DFT results

Al4P3As (P3m1) / GGA-PBEsol / hole conductivity effective mass (directional harmonic mean): 0.364 mₑ / G_Hill: 42.37 GPa / modulus of elasticity (Hill average): 108.6 GPa / c11: 145.8 GPa / c12: 58.37 GPa
IrBr3 (C2/m) / rVV10 / hole conductivity effective mass (directional harmonic mean): 1.378 mₑ
triclinic CsRbHg3Sn2S8 (P1) / DFT-LDA (remark: doubtful) / hole conductivity effective mass (directional harmonic mean): 1.319 mₑ
tetragonal Rb2TeO2F4 (I4/m) / r²SCAN (remark: doubtful) / hole conductivity effective mass (directional harmonic mean): 6.406 mₑ
AlGa2Si3P3 (Cm) / r²SCAN / hole conductivity effective mass (directional harmonic mean): 0.295 mₑ / ΔE_mix vs. R3m AlSiP and R3m GaSiP: 1.399 meV atom⁻¹
orthorhombic HfSn2SiO8 (Immm) / TASK / hole conductivity effective mass (directional harmonic mean): 1.411 mₑ
triclinic Cs2Rb2AgAu3S2Se2 (P1) / r²SCAN (remark: doubtful: two programs disagree under PBEsol) / hole conductivity effective mass (directional harmonic mean): 0.466 mₑ
monoclinic Rb2PbSn2Se4 (C2/m) / GGA-PBEsol (remark: doubtful) / hole conductivity effective mass (directional harmonic mean): 0.310 mₑ
triclinic Sn4Ge4Se7S5 (P1) / r²SCAN / hole conductivity effective mass (directional harmonic mean): 0.607 mₑ
monoclinic W2MoS4Te2 (Cm) / r2SCAN+rVV10 / hole conductivity effective mass (directional harmonic mean): 0.903 mₑ
orthorhombic Sn2ZnO3 (Pmn21), two-dimensional structure, 2-layer stack / rVV10 / hole conductivity effective mass (directional harmonic mean): 1.862 mₑ
monoclinic Mg3Zn2CdSe3Te3 (Cm) / GGA-PBEsol / hole conductivity effective mass (directional harmonic mean): 0.246 mₑ / G_Hill: 16.91 GPa / modulus of elasticity (Hill average): 45.25 GPa / highest zone-center phonon frequency of the computed cell: 270.0 cm-1 / ΔE_mix vs. R3m MgCdSeTe and R3m MgZnSeTe: -1.810 meV atom⁻¹ / VRH Poisson's ratio: 0.338
trigonal Li6NCl3 (P-3m1) / GGA-PBEsol / hole conductivity effective mass (directional harmonic mean): 1.143 mₑ / G_Hill: 27.98 GPa / modulus of elasticity (Hill average): 67.79 GPa / c11: 83.25 GPa / c12: 23.51 GPa
cubic MgTiIrGa (F-43m) / r2SCAN+D3(BJ)+SOC / hole conductivity effective mass (directional harmonic mean): 0.803 mₑ
monoclinic SrCa5O6 (C2/m) / r²SCAN / hole conductivity effective mass (directional harmonic mean): 0.887 mₑ
monoclinic Sr4SnPbS6 (C2) / BLYP / hole conductivity effective mass (directional harmonic mean): 1.254 mₑ
tetragonal K3CdH5 (I4/mcm) / GGA-PBEsol / hole conductivity effective mass (directional harmonic mean): 2.036 mₑ / G_Hill: 12.15 GPa / modulus of elasticity (Hill average): 29.49 GPa / c11: 27.86 GPa / c12: 8.25 GPa / c13: 12.34 GPa
LiNbO3-type MgTiO3 (R3c) / PBEsol+U / hole conductivity effective mass (directional harmonic mean): 1.857 mₑ
monoclinic Ag2AlGaSe4 (Pc) / DFT-LDA / hole conductivity effective mass (directional harmonic mean): 0.271 mₑ
monoclinic Fr2Tl3I5 (C2/m) / GGA-PBEsol (remark: doubtful) / hole conductivity effective mass (directional harmonic mean): 0.771 mₑ
monoclinic Bi2Sb2STe5 (P2/m), two-dimensional structure, 1 ML / r2SCAN+rVV10 / hole conductivity effective mass (directional harmonic mean): 0.529 mₑ
orthorhombic Ba3TaN3 (Cmcm) / LAK / hole conductivity effective mass (directional harmonic mean): 0.988 mₑ
monoclinic Cs3Bi3S3TeSe2 (Cm) / r²SCAN (remark: doubtful) / hole conductivity effective mass (directional harmonic mean): 0.768 mₑ
cubic Mg3BeTe4 (P-43m) / r2SCAN+rVV10 / hole conductivity effective mass (directional harmonic mean): 0.451 mₑ / ΔE_mix vs. F-43m BeTe and F-43m MgTe: 40.63 meV atom⁻¹